DFT results

## tantalum nitride (TaN) (Fm3̄m), pure shear stress on the (001) plane in the [110] direction
r2SCAN results
remark: in r2SCAN the structure is unstable, or nearly so, even before it's strained
separation of the tantalum–nitrogen neighbours most extended by the load when sheared to 15.8% strain: 2.230 angstrom
separation of the tantalum–nitrogen neighbours most extended by the load when sheared to 16.6% strain: 2.234 angstrom
separation of the tantalum–nitrogen neighbours most extended by the load when sheared to 17.5% strain: 2.237 angstrom
separation of the tantalum–nitrogen neighbours most extended by the load when sheared to 21% strain: 2.253 angstrom
separation of the tantalum–nitrogen neighbours most extended by the load when sheared to 24.5% strain: 2.272 angstrom
separation of the tantalum–nitrogen neighbours most extended by the load when sheared to 28% strain: 2.295 angstrom